Compound, Space group, Case, Theory, Remark, Result, experimental value
GaAl4As4Sb, R3m, -, PBEsol, -, hole effective mass m_h* harmonically averaged over directions 0.189 m_e, -
Al2PAs, R3m, "(11-20) surface, 5.9 Å film", PW91, doubtful: it includes the strain energy of another functional's geometry, surface formation energy 0.89 J m⁻², -
iron, R-3m, under +4.5% of biaxial strain in the (111) plane, PBEsol, -, density of states within about 0.4 eV of the Fermi energy 0.932 states/eV per atom; spin polarization ratio near the Fermi energy 27.10 %; largest local magnetic moment (spin contribution) 2.231 μB, "unstrained Fe (γ (fcc)): ordered moment 0.7 μB (for Fe, precipitates in fcc copper, 1.5-4.6 K, neutron diffraction)"
zincblende gallium arsenide, -, "(110) face, 6.0 Å film", PBEsol, -, electron affinity 4.86 eV, "electron affinity 4.07 eV (single crystal, (110) face, photoelectric threshold minus gap)"
α-PbO2-type magnesium hydride, -, "neutral Mg monovacancy (V_Mg), 24-atom cell, H-rich", PBE, -, formation energy E_f 1.95 eV, -
Al2AsBP2, Imm2, "(100) face, 3.7 Å film", PBE, doubtful: it includes the strain energy of another functional's geometry, surface formation energy 0.68 J m⁻², -
AuCsSe, Cmcm, "neutral Cs antisite on the Au site (Cs_Au), 24-atom cell", PBE+D4, -, calculated largest E_g near the Fermi energy 1.618 eV; calculated energy separation between the highest filled and lowest empty states 1.618 eV, -
Al4Ni3, C2/m, "(001) face, 9.1 Å film", LDA, doubtful: it includes the strain energy of another functional's geometry, surface formation energy 1.87 J m⁻², -
N3NbTa2, P3, -, PET-MAD-S 1.6 (machine-learned potential), -, single-crystal elastic constant C44 185.1 GPa; Poisson's ratio (Hill) 0.238, -
AsGaInSb, P3m1, under +0.5% of biaxial strain in the (0001) plane (on the ordered crystal's own axes), PBE, -, density of states within about 0.4 eV of the Fermi energy 0.136 states/eV per atom, -
iron tellurate, P42/mnm, "substitutional Nb impurity at the Te site (Nb_Te), 1 in 4", AM05, not the ground state, density of states within about 0.4 eV of the Fermi energy 0.563 states/eV per atom; spin polarization ratio near the Fermi energy -58.40 %; total spin moment per cell 25.17 μB; largest local magnetic moment (spin contribution) 3.665 μB, -
NbS4W, P-6m2, "neutral Nb monovacancy (V_Nb), 24-atom cell, from the pure elements", PBE+D3(BJ), -, formation energy E_f 5.75 eV, -
HfPtSi2, Pmn21, "neutral Hf antisite on the Pt site (Hf_Pt), 32-atom cell, from the pure elements", PBEsol, -, formation energy E_f 1.06 eV, -
Co2FeSi6, P-3m1, -, PET-OMat-S (machine-learned potential), -, incompressibility 143 GPa, -
Hf4SSe6Te, Pm, "neutral Se monovacancy (V_Se) (site 1 of 6), 24-atom cell", PBE+D3(BJ), -, mean outward relaxation of the nearest neighbours around the defect 0.064 angstrom; displacement d_max of the most displaced host atom 0.090 angstrom, -
TaNbB2, Amm2, "(010) surface, 4.9 Å film", PBEsol, -, ⟨d_NN⟩ 2.062 angstrom; geometric slab thickness excluding atomic radii 3.131 angstrom; shortest interatomic distance 1.780 angstrom, -